[PBE] chalcopyrite AgGaS2 (I-42d), (110) surface, 10.2 Å film: IP = 5.95 eV
[PBEsol] MnS (#225), Fe replacing Mn (FeMn), substituted fraction x = 1/16 (remark: not the ground state): substitution energy E_sub = 0.63 eV
[LDA] LaYO3 (#156): lattice constant a = 3.757 angstrom, unit-cell parameter c = 5.829 angstrom
[PBE0@PBE] InGaSSe (#160), atomically thin sheet, layer count 1 (remark: doubtful): CBM depth below vacuum = 3.80 eV
[LDA] PbTiO3 (#6), In replacing Pb (InPb), substituted fraction x = 1/6: maximum spin magnetic moment on a single atom = 0.663 μ_B
[HSE06] zinc-blende SiGe (remark: doubtful: it includes the strain energy of another functional's geometry): mixing energy relative to Ge and Si in the Fd-3m structure = 41.71 meV/atom
[PW91] Ba2ZrNbO6 (#225), Fe replacing Nb (FeNb), substituted fraction x = 1/4 (remark: doubtful): DOS near EF (about ±0.4 eV) = 0.156 states/eV per atom
[PBEsol] Ge3Si3N8 (#5), neutral Si-site vacancy (VSi) (site 1 of 2), 28-atom supercell: mean radial shift ⟨Δr⟩ of the defect's first neighbours (negative if inward) = 0.076 angstrom, max. displacement of host atoms = 0.188 angstrom